First-principles data

At the r2SCAN and HSE06 level, In2Cu2O5 (#33) shows an elastic constant C44 of 54.8 GPa, an elastic constant C55 of 77.5 GPa and an elastic constant C66 of 32.2 GPa.
According to r2SCAN and HSE06, La3CuO6 (Cmc21) has an elastic constant C44 of 28.8 GPa, an elastic constant C55 of 30.2 GPa and an elastic constant C66 of 31.6 GPa.
At the r2SCAN+rVV10 and r2SCAN level, In2BF5 (#8) shows an elastic constant C44 of 9.5 GPa, an elastic constant C55 of 8.3 GPa, an elastic constant C66 of 9.5 GPa, an elastic constant C15 of 0.4 GPa, an elastic constant C25 of -1.3 GPa and an elastic constant C35 of 6.7 GPa.
According to r2SCAN+U+rVV10 and HSE06, VMn2O9 (#4) has an elastic constant C44 of 11.1 GPa, an elastic constant C55 of 33.5 GPa, an elastic constant C66 of 14.7 GPa, an elastic constant C15 of 10.2 GPa, an elastic constant C25 of -0.8 GPa and an elastic constant C35 of -3.9 GPa.
At the r2SCAN+rVV10 and r2SCAN level, Ca4P2Te (#122) shows an elastic constant C11 of 98.9 GPa, an elastic constant C12 of 26.9 GPa, an elastic constant C13 of 19.0 GPa, an elastic constant C33 of 106 GPa, an elastic constant C44 of 25.1 GPa and an elastic constant C66 of 22.7 GPa.
According to r2SCAN+rVV10 and r2SCAN, AgPSe2 (#19) has an elastic constant C11 of 17.0 GPa, an elastic constant C12 of 4.0 GPa, an elastic constant C13 of 1.3 GPa, an elastic constant C22 of 6.9 GPa, an elastic constant C23 of 8.0 GPa and an elastic constant C33 of 25.3 GPa.
At the r2SCAN level, SrCa2Te3O9 (#4) shows an elastic constant C44 of 20.3 GPa, an elastic constant C55 of 15.9 GPa, an elastic constant C66 of 14.9 GPa, an elastic constant C15 of -2.3 GPa, an elastic constant C25 of 4.5 GPa and an elastic constant C35 of -5.3 GPa.
According to r2SCAN+rVV10 and r2SCAN, Ag2N4H12SO4 (#114) has an elastic constant C11 of 40.7 GPa, an elastic constant C12 of 22.4 GPa, an elastic constant C13 of 26.3 GPa, an elastic constant C33 of 58.7 GPa, an elastic constant C44 of 10.2 GPa and an elastic constant C66 of 13.1 GPa. In experiments on it, the C11 is 34.09 GPa (single crystal, 293 K), the C12 is 18.96 GPa (single crystal, 293 K), the C13 is 18.3 GPa (single crystal, 293 K), the C33 is 42.57 GPa (single crystal, 293 K), the C44 is 7.9 GPa (single crystal, 293 K) and the C66 is 11.6 GPa (single crystal, 293 K).
According to r2SCAN+U and HSE06, BiNiO3 (R3) has an elastic constant C15 of -5.4 GPa.
At the r2SCAN level, YKSiS4 (#4) shows an elastic constant C11 of 77.2 GPa, an elastic constant C12 of 14.8 GPa, an elastic constant C13 of 12.2 GPa, an elastic constant C22 of 70.4 GPa, an elastic constant C23 of 9.2 GPa and an elastic constant C33 of 40.0 GPa.
According to r2SCAN+U and HSE06, GaGeMoO6 (#102) has an elastic constant C11 of 331 GPa, an elastic constant C12 of 198 GPa, an elastic constant C13 of 176 GPa, an elastic constant C33 of 485 GPa, an elastic constant C44 of 138 GPa and an elastic constant C66 of 229 GPa.
At the r2SCAN level, aluminogermanate sodalite Al3Li4Ge3O12I shows an elastic constant C11 of 83.6 GPa, an elastic constant C12 of 44.1 GPa and an elastic constant C44 of 40.1 GPa.
At the r2SCAN level, BeCdS2 (#122) shows an elastic constant C11 of 117 GPa, an elastic constant C12 of 62.3 GPa, an elastic constant C13 of 61.5 GPa, an elastic constant C33 of 91.5 GPa, an elastic constant C44 of 47.3 GPa and an elastic constant C66 of 46.1 GPa.
At the r2SCAN level, ScLu15O24 (#5) shows an elastic constant C46 of -0.2 GPa.
According to r2SCAN+rVV10 and r2SCAN, C3H4KN7O (#4) has an elastic constant C11 of 22.1 GPa, an elastic constant C12 of 13.8 GPa, an elastic constant C13 of 19.0 GPa, an elastic constant C22 of 36.5 GPa, an elastic constant C23 of 21.1 GPa and an elastic constant C33 of 88.2 GPa.
According to r2SCAN+U and HSE06, MnCuBi2O6 (#5) has an elastic constant C11 of 188 GPa, an elastic constant C12 of 68.8 GPa, an elastic constant C13 of 85.6 GPa, an elastic constant C22 of 209 GPa, an elastic constant C23 of 90.6 GPa and an elastic constant C33 of 242 GPa.
At the r2SCAN level, CdCu2SiS4 (#121) shows an elastic constant C11 of 112 GPa, an elastic constant C12 of 73.6 GPa, an elastic constant C13 of 67.2 GPa, an elastic constant C33 of 99.7 GPa, an elastic constant C44 of 41.8 GPa and an elastic constant C66 of 44.9 GPa.
At the r2SCAN level, boron oxide-I shows an elastic constant C11 of 171 GPa, an elastic constant C12 of 45.6 GPa, an elastic constant C13 of 10.8 GPa, an elastic constant C33 of 57.1 GPa, an elastic constant C44 of 47.1 GPa and an elastic constant C14 of -13.7 GPa.
At the r2SCAN level, SrBaNF (#160) shows an elastic constant C11 of 105 GPa, an elastic constant C12 of 39.3 GPa, an elastic constant C13 of 18.6 GPa, an elastic constant C33 of 98.7 GPa, an elastic constant C44 of 7.5 GPa and an elastic constant C14 of -2.5 GPa.
At the r2SCAN+rVV10 and r2SCAN level, AlGaMgTe4 (#82) shows an elastic constant C16 of 0.6 GPa.
According to r2SCAN, Ag2In2GeS6 (Cc) has an elastic constant C11 of 67.0 GPa, an elastic constant C12 of 28.9 GPa, an elastic constant C13 of 20.5 GPa, an elastic constant C22 of 52.1 GPa, an elastic constant C23 of 25.8 GPa and an elastic constant C33 of 62.4 GPa.
According to r2SCAN and HSE06, RuZnLaSrO6 (#7) has an elastic constant C46 of -2.5 GPa.
At the r2SCAN level, Al2CS (#115) shows an elastic constant C11 of 264 GPa, an elastic constant C12 of 22.0 GPa, an elastic constant C13 of 82.9 GPa, an elastic constant C33 of 201 GPa, an elastic constant C44 of 91.5 GPa and an elastic constant C66 of 39.0 GPa.
At the r2SCAN level, aluminum phosphate (#82) shows an elastic constant C16 of -3.1 GPa.